SrCo4P3 [P4/mmm], on the lattice of SrRh4P3
functional: HSE06
theoretical band gap Eg: 0.00 eV

Hf-Ru-Al compound Hf2RuAl3 [#194], +2.4% uniaxial strain parallel to [11-20]
functional: r²SCAN
theoretical band gap Eg: 0.00 eV

CO2 [Pa-3], at 1.5 GPa
functional: DD-RSH-CAM
theoretical band gap Eg: 12.50 eV

Cd4S2SeTe [#156], -2% uniaxial strain parallel to [0001]
functional: r²SCAN
theoretical band gap Eg: 0.50 eV

BaMgAsH [#129]
functional: TASK
theoretical band gap Eg: 2.46 eV

Zn4P6N12O [#217]
functional: DD-r2SCANH
theoretical band gap Eg: 5.39 eV

potassium calcium titanium selenide (K2CaTiSe4) [#1]
functional: r2SCAN0
theoretical band gap Eg: 2.68 eV

C7H5I2NO2 [#2]
functional: LDA
theoretical band gap Eg: 2.59 eV

GaAl5SbAs5 [#25], +3% shear deformation between [100] and [010]
functional: GGA-PBEsol
theoretical band gap Eg: 0.89 eV

Ge2Si3 [#74], +2% (010) biaxial strain
functional: GFN1-xTB (tight binding)
theoretical band gap Eg: 0.00 eV

UNi2B2C [#139]
functional: LDA (VWN)
theoretical band gap Eg: 0.00 eV

Mn-Au-Cu compound MnAuCu [#107]
functional: LDA
theoretical band gap Eg: 0.00 eV

Zr-Fe-Ir compound Zr2FeIr [#123], parallel (FM) spin order
functional: GGA-PBEsol
theoretical band gap Eg: 0.00 eV

ZrMo2Si3C6 [#156]
functional: HSE06
theoretical band gap Eg: 0.00 eV

C6H6Se6 [#14], with the lattice vectors of C6H6S6
functional: PBEsol+D3(BJ)
theoretical band gap Eg: 1.55 eV

Ga2Al2BAs5 [R3m]
functional: r2SCAN0
theoretical band gap Eg: 1.71 eV

lutetium zirconium arsenide (Lu3ZrAs4) [#65], with the lattice vectors of Y3ZrAs4
functional: r²SCAN
theoretical band gap Eg: 0.00 eV

chromium disulfide [#42]
functional: vdW-DF-cx
theoretical band gap Eg: 0.59 eV

In6GaP4As3 [#160]
functional: HSE06
theoretical band gap Eg: 0.81 eV

Rh-Pt-Ni-Al compound Rh2Pt2Ni3Al7 [#123]
functional: HSE06
theoretical band gap Eg: 0.00 eV

ZrTiSe2H2Br2 [R3m], -0.75% biaxial strain in the (0001) plane
functional: GW (G0W0 from r2SCAN)
theoretical band gap Eg: 2.38 eV

lithium rhenium chloride (Li2ReCl6) [#162], with the lattice vectors of Li2ReBr6
functional: PBEsol+SOC
theoretical band gap Eg: 0.87 eV

cobalt tantalum silicide (Co2TaSi2) [#139], -1.2% (100) biaxial strain
functional: SG4
theoretical band gap Eg: 0.00 eV

Rb2NbO3F [#107]
functional: LAK
theoretical band gap Eg: 2.12 eV